1. Hf2SnSe4Te2 [P3m1], Ta substituting for Hf (next to 6 Se), 1 in 8: r2SCAN meta-GGA density of electronic states g(E) within roughly 0.4 eV on either side of the Fermi level 0.257 states/eV per atom
2. Sn5Ge4Si [Cm], Sb substituting for Sn (site 5 of 5), 10% Sb: HSE12s density of electronic states g(E) within roughly 0.4 eV on either side of the Fermi level 0.232 states/eV per atom
3. AgAu2Ba6Pd [No. 146], neutral antisite Ag on the Au sublattice (Ag_Au) (next to 6 Ba and 1 Pd), 30-atom cell: r2SCAN meta-GGA density of electronic states g(E) within roughly 0.4 eV on either side of the Fermi level 0.705 states/eV per atom
4. O2Ru [No. 136], neutral missing O atom (V_O), 24-atom cell: r2SCAN meta-GGA density of electronic states g(E) within roughly 0.4 eV on either side of the Fermi level 0.627 states/eV per atom
5. CoRu5 [No. 155], neutral missing Co atom (V_Co), 24-atom cell: r2SCAN meta-GGA density of electronic states g(E) within roughly 0.4 eV on either side of the Fermi level 0.982 states/eV per atom
6. MgNi2O4 [No. 12], Zn dopant on a Ni site (Zn_Ni) (site 1 of 3), 1 in 8: r2SCAN+rVV10 (remark: doubtful: the average over energy may be far from the value at the Fermi level itself, and can even change the other way) density of electronic states g(E) within roughly 0.4 eV on either side of the Fermi level 0.163 states/eV per atom
7. La2Zn3Ge [Pmm2], Ag substituting for Zn (next to 2 Ge and 1 Zn), 1 in 12: r2SCAN+D3(BJ)-ATM+SOC density of electronic states g(E) within roughly 0.4 eV on either side of the Fermi level 0.743 states/eV per atom
8. Ni7Ru [No. 225], Ir dopant on a Ru site (Ir_Ru), 1 in 4: r2SCAN meta-GGA density of electronic states g(E) within roughly 0.4 eV on either side of the Fermi level 1.111 states/eV per atom, degree of spin polarisation around EF -64.89 %, total spin moment ms of the cell 27.98 Bohr magnetons, largest atomic spin magnetic moment 1.538 Bohr magnetons
9. CoGa4La2Ru3 [No. 21]: r2SCAN+SOC (remark: doubtful: the average over energy may be far from the value at the Fermi level itself, and can even change the other way) density of electronic states g(E) within roughly 0.4 eV on either side of the Fermi level 0.668 states/eV per atom
10. Ag2Ti3 [No. 139]: DFT-LDA density of electronic states g(E) within roughly 0.4 eV on either side of the Fermi level 1.119 states/eV per atom
11. AlAu3Ba2Zn4 [No. 115], neutral missing Al atom (V_Al), 40-atom cell: MS-PBEl density of electronic states g(E) within roughly 0.4 eV on either side of the Fermi level 0.495 states/eV per atom
12. MgOs2Ta [No. 123]: vdW-DF-cx density of electronic states g(E) within roughly 0.4 eV on either side of the Fermi level 0.633 states/eV per atom
13. IrNiV6 [No. 200], Mn dopant on an Ir site (Mn_Ir), 1 in 4: r2SCAN+rVV10 density of electronic states g(E) within roughly 0.4 eV on either side of the Fermi level 0.905 states/eV per atom
14. Ca3MnN4 [No. 31], Sc dopant on a Ca site (Sc_Ca) (site 1 of 2), 1 in 12: DFT (PBEsol) density of electronic states g(E) within roughly 0.4 eV on either side of the Fermi level 0.308 states/eV per atom, degree of spin polarisation around EF 91.65 %, total spin moment ms of the cell 5 Bohr magnetons, largest atomic spin magnetic moment 1.064 Bohr magnetons
15. Br3Tc [No. 59]: r2SCAN meta-GGA density of electronic states g(E) within roughly 0.4 eV on either side of the Fermi level 0.861 states/eV per atom
16. CuGa4Pt3Y2 [No. 115], neutral antisite Pt on the Ga sublattice (Pt_Ga) (site 3 of 3), 30-atom cell: r2SCAN+SOC density of electronic states g(E) within roughly 0.4 eV on either side of the Fermi level 0.486 states/eV per atom